Within r²SCAN+rVV10, one Ar atom in vitreous Nb2O5 (single-cell bottleneck in a ring containing 5 niobium and 5 oxygen atoms, center-to-nearest-atom distance 1.91 Å in the pristine glass, closest approach 2.48 Å between Ar and O, evaluated at the transition state) (remark: a learned potential made the glass; bonds of the glass change) is found to have a highest harmonic frequency from the guest-only partial Hessian of 310 cm^-1 and a guest harm. vib. freq. (2nd highest, glass fixed) of 240 cm^-1. Within r²SCAN on r²SCAN+rVV10 geometries, an m-Hf0.5Zr0.5O2 (-111) slab in vacuum (P21/c, 8 cation layers) (Hf and Zr on alternate atomic planes, top and bottom surfaces each with 4 × (2 F in place of one O) per 44 Å² cell) (remark: not checked against measurements) is found to have a surface energy per unit area (mean of both faces, relative to the crystal and free HF and H2O at 0 K) of -1.20 J/m^2, an excess energy over the bulk monoclinic (P21/c) polymorph and free HF and H2O molecules at 0 K of -206.1 meV per cation, a substitution energy per O replaced with 2 F, relative to the clean slab, with HF as reactant and H2O as by-product (negative if exothermic) of -1.644 eV and an absolute value of the vacuum-level discontinuity across the film of 0.32 eV. The (101) surface plane of titanium monosilicide (TiSi) [Pnma] (outer planes as cut: TiSi/Ti/Ti/TiSi at depths of 0.0/1.0/1.4/2.4 Å, axes: 6.5 × 3.6 × 5.0 Å) was studied in rev-vdW-DF2 (remark: not checked against measurements), where its work function φ equals 4.42 eV. Within r²SCAN+rVV10, O_{i} in diarsenic triselenide (As2Se3) [C2/m] is found to have a nearest-neighbour distance d_NN of O (neighbour: As), charge 0 of 1.75 angstrom and a nearest-neighbour distance d_NN of O (neighbour: As), charge -2 of 1.77 angstrom. The reaction Ge2H6(g) → Ge2H5* + H* (dissociative adsorption) at two bonded surface atoms (bare Ge and bare Ge) on otherwise H-covered Ge(110) (1.36 nm² cell) was studied in transition-state theory on HSE06-D3(BJ)//r²SCAN+rVV10 (remark: r2SCAN+rVV10 missed its lab check on barriers), where its lg(r/s⁻¹) per free surface site, gas → TS, 1 Torr, 300 °C equals -0.1, its lg(r/s⁻¹) per free surface site, gas → TS, 1 Torr, 400 °C equals 0.2, its lg(r/s⁻¹) per free surface site, gas → TS, 1 Torr, 500 °C equals 0.3, its log k (base 10, s⁻¹) referenced to the adsorbed state, T = 300 °C equals 5.9, its log k (base 10, s⁻¹) referenced to the adsorbed state, T = 400 °C equals 6.8 and its log k (base 10, s⁻¹) referenced to the adsorbed state, T = 500 °C equals 7.5. the gas-phase silylation RhCl(CO)2 + SiH2Cl2 → Rh(SiHCl2)(CO)2 + HCl was studied in PBE0-D3(BJ)//ωB97X-D3(BJ) (remark: not checked against measurements; a lower saddle may exist), where its TS enthalpy at 298 K relative to separated reactants (singlet pathway, step 2 of 2) equals -8.2 kJ mol⁻¹. N-substituted t-phase Hf0.5Zr0.5O2 (space group P42/nmc), 9.38% of anion sites N, 4.69% of O sites vacant for charge compensation (zero stress, one Hf16Zr16O55N6 special quasirandom structure (SQS)) was studied in r²SCAN+rVV10, where its ECN of O equals 3.5 and its mean interatomic distance from O to its bonded neighbors equals 2.154 angstrom. a twin boundary along (411) in the β phase of tin was studied in PBEsol (remark: the same calculation in r2SCAN missed its lab check; sensitive to the k-points), where its excess energy of the grain boundary per unit area equals 0.240 J/m^2. monoclinic (P21/c) ZrO2 with Si on 12.5% of the cation sites, with the dopants filling adjacent cation planes in turn, normal to the polar phase's c axis (stress-free, Zr28Si4O64 cell) was studied in HSE06 (remark: not checked against measurements; the monoclinic phase is strongly distorted), where its shortest lattice parameter of the pseudocubic cell equals 5.025 angstrom, its intermediate pseudocubic lattice parameter equals 5.143 angstrom and its longest edge of the pseudocubic cell equals 5.375 angstrom. An O atom (bonded to 1 In, 2 Ga and 1 Zn at 1.88 to 2.19 Å) in amorphous indium gallium zinc oxide with an atomic ratio of In:Ga:Zn = 1:3:2 (no defects, quench #3) was studied in r²SCAN with semicore states (remark: such values missed their lab check; a learned potential made the glass), where its C_Q(¹⁷O) equals -2.31 MHz. Within HSE06 on r²SCAN geometries, an O atom (neighbours Ga at 1.84 Å (which has 4 O), Ga at 1.88 Å (4 O), In at 2.08 Å (5 O); 3.06 Å from the defect) at interstitial H (charge -1; as H on metal; nearest metals In at 1.7 Å, In at 2.0 Å, Ga at 3.2 Å, Ga at 3.5 Å and In at 3.5 Å) in amorphous In-Ga mixed oxide with a molar In-to-Ga ratio of 1:1 (remark: such values missed their lab check; a learned potential made the glass; usually not the lowest form at this charge; includes a lasting rearrangement of the glass) is found to have a C_Q(¹⁷O) of 6.09 MHz and a quadrupolar asymmetry parameter η_Q of 0.22. Within optB88-vdW//r²SCAN+rVV10, the reaction [CH3O]* + Hf(NMe2)4 → NMe2* + [CH3O]Hf(NMe2)3 (Hf(NMe2)4 = tetrakis(dimethylamido)hafnium) at a full inhibitor layer of trimethoxy(propyl)silane (bound by Si(nPr)(OMe)3 → SiC5H13O2* + CH3O*; 1.7 per nm²) on bare TiN(100) surface (1.78 nm² supercell) (remark: not checked against measurements; other bonds change too) is found to have an energy of the adsorbed products relative to the separated reactants of -0.62 eV. Substitutional Sn on the Si site at the C core of the basal 30° Shockley partial dislocation in carborundum (SiC) [P63mc] (4H polytype, Burgers vector 1/3⟨1-100⟩, line along ⟨11-20⟩, glide plane (0001), core structure: glide set, with its core atoms paired along the line, one defect per 12.3 Å of line) was studied in r²SCAN, where its Sn nearest-neighbour distance at the dislocation core (q = 0) equals 2.12 angstrom, its net atomic charge of Sn at the dislocation core from Löwdin population analysis, charge state 0 equals 1.04 e, its distance of the lowest-energy site from the dislocation core centre, charge state 0 equals 1.5 angstrom and its excess Voronoi volume, in the undecorated dislocation core, of the lowest-energy site for defect charge 0 equals 11.6 %. An O atom (neighbours Zn at 1.95 Å (which has 6 O), Ga at 1.95 Å (6 O), Zn at 2.00 Å (5 O), In at 2.17 Å (7 O)) in amorphous InGaZnO4 (defect-free, quenched sample 7, 1 eV broadening, energy scale calibrated to ZnO's measured peak) was studied in LAK with a full core hole on r²SCAN geometries (remark: not checked against measurements; a learned potential made the glass), where its O K-edge absorption cross section at the 1st of 3 peaks equals 0.92 Mb, its O K-edge absorption cross section at the 2nd of 3 peaks equals 1.00 Mb and its oxygen K-edge X-ray absorption cross section at peak 3 of 3 equals 0.34 Mb. Within PBEsol + transition-state theory with r²SCAN vibrations, LiAl3 [Pm-3m] (off-stoichiometric, +0.2 at.% Li) (remark: the same calculation in r2SCAN missed its lab check on diffusion in compounds; a lower path may exist) is found to have an activation energy for net-transport (not tracer) diffusion of Al at 300 °C of 1.63 eV, a log10 D_Al (cm²/s) at 100 °C, net transport, not tracer of -23.1, a log10 D_Al (cm²/s) at 300 °C, net transport, not tracer of -15.6 and a log10 D_Al (cm²/s) at 400 °C, net transport, not tracer of -13.5. Within r²SCAN+rVV10, tricarbonyl(trimethylenemethane)ruthenium adsorbed on a full inhibitor layer of isopropanol (bound by iPrOH → C3H7O* + ½ H2; 3.8 per nm²) on bare Ru(0001) (1.57 nm² cell) (remark: not checked against measurements; it binds more strongly between the inhibitors) is found to have an adsorption energy of the intact molecule, negative when bound of -0.49 eV.